DFT results

Formula & Symmetry & Functional & Transverse speed of sound in a polycrystal [km/s] & Elastic Debye temperature [K] \\
\hline
orthorhombic ordered Cd0.6Mg0.4Se0.8Te0.2 & No. 44 & r2SCAN meta-GGA & 1.829 & 199.4 \\
monoclinic Ca2CdO3 & No. 12 & SevenNet-l3i5 (machine-learned potential) & 3.344 & 460.9 \\